First-principles data

CoScPO (space group P4/nmm)
functional: r2SCAN
density: 4.88 g/cm³
energy above competing phases: 113 meV/atom
cohesive energy: 5.74 eV/atom
states at Fermi level: 0.24 per eV per atom

Zn26PbS27 (space group F-43m)
functional: r2SCANh
density: 4.25 g/cm³
energy above competing phases: 32 meV/atom

Y15CrO32 (space group Cm)
functional: r2SCAN
density: 5.18 g/cm³
energy above competing phases: 73 meV/atom
cohesive energy: 6.37 eV/atom

Sr24W7MoO48 (space group P-1)
functional: r2SCANh
density: 6.22 g/cm³
energy above competing phases: 0 meV/atom

TlCl (space group Cmcm)
functional: optB86b-vdW
density: 6.64 g/cm³
energy above competing phases: 7 meV/atom
measured: TlCl (cubic, Pm-3m): density = 7.004 g/cm³

A15 Mo3Si (space group Pm-3n)
functional: r2SCAN
density: 9.00 g/cm³
energy above competing phases: -63 meV/atom
cohesive energy: 5.72 eV/atom
states at Fermi level: 0.44 per eV per atom
measured: density = 8.8 g/cm³ (cubic)

ScPt2Si (space group Pnma)
functional: r2SCAN
density: 12.00 g/cm³
energy above competing phases: 15 meV/atom
cohesive energy: 6.21 eV/atom
states at Fermi level: 0.34 per eV per atom

Ta3SiC2 (space group P63/mmc)
functional: r2SCAN
density: 12.87 g/cm³
energy above competing phases: 77 meV/atom
cohesive energy: 7.87 eV/atom
states at Fermi level: 0.47 per eV per atom

Sc4Se3S2 (space group C2/m)
functional: r2SCAN
density: 4.12 g/cm³
energy above competing phases: 37 meV/atom
cohesive energy: 5.31 eV/atom
states at Fermi level: 0.42 per eV per atom

Ni16GeP5 (space group P-1)
functional: r2SCAN
density: 8.24 g/cm³
energy above competing phases: -5 meV/atom
cohesive energy: 4.77 eV/atom
states at Fermi level: 0.46 per eV per atom

Sn3Li4Se8 (space group C2/m)
functional: r2SCAN
density: 5.01 g/cm³
energy above competing phases: 57 meV/atom
cohesive energy: 3.22 eV/atom

NbBa3O6 (space group P1)
functional: r2SCAN
density: 5.70 g/cm³
energy above competing phases: 93 meV/atom
cohesive energy: 5.82 eV/atom

YPtAl (space group Pnma)
functional: r2SCAN
density: 8.78 g/cm³
energy above competing phases: -71 meV/atom
cohesive energy: 5.71 eV/atom
states at Fermi level: 0.48 per eV per atom

Rh5Te8 (space group P-3m1)
functional: r2SCAN+rVV10
density: 8.49 g/cm³
energy above competing phases: 26 meV/atom
cohesive energy: 4.21 eV/atom
states at Fermi level: 0.67 per eV per atom

Fe3NaO5 (space group Pnnm)
functional: r2SCAN+U
density: 4.61 g/cm³
energy above competing phases: 17 meV/atom

Zr4MgC3 (space group R-3m)
functional: r2SCAN
density: 5.50 g/cm³
energy above competing phases: 16 meV/atom
cohesive energy: 6.71 eV/atom
states at Fermi level: 0.30 per eV per atom